First-principles data

monoclinic GaAl7N8 in No. 8, Br atom occupying a N lattice site (Br_N), ordered alloy, Wyckoff position 4b coordinated by 3 Al and 1 Ga atoms at 1.90 Å on average by DFT-HSE06 → minimum Br–Al interatomic distance in charge state +2 2.34 Å, Br displacement from the ideal lattice site, charge state +2 0.11 Å, minimum Br–Al interatomic distance in charge state +1 2.34 Å, Br displacement from the ideal lattice site, charge state +1 0.15 Å, minimum Br–Al interatomic distance in charge state 0 2.34 Å, Br displacement from the ideal lattice site, charge state 0 0.19 Å